First-principles data

Q: What does one-shot HSE06 on r²SCAN+rVV10 orbitals and geometries give for a free-standing (100)-oriented anatase TiO2 film (I41/amd, 8 cation layers thick) (2×1 cell, with 4 × (O replaced by 2 F) on each face per 72 Å² cell) (remark: not checked against measurements; these methods wrongly put other TiO2 phases below rutile)?
A: The energy relative to the bulk rutile (P42/mnm) phase and free HF and H2O at 0 K is -248.9 meV per cation and the energy of the crystal that it was cut from relative to the bulk rutile (P42/mnm) phase is -90.5 meV per cation.